Q: What does r²SCAN give for Bi on Ge's site next to C on Ge's site in diamond-cubic Ge [Fd-3m] (at the measured lattice, charge -1)?
A: The q_Bader(Ge) averaged over 2 atoms 4.7 Å from the defect center is -0.01 e, the Ge Bader charge (one atom, 4.9 Å from the defect center) is -0.02 e and the Ge Bader charge (one atom, 5.4 Å from the defect center) is -0.01 e.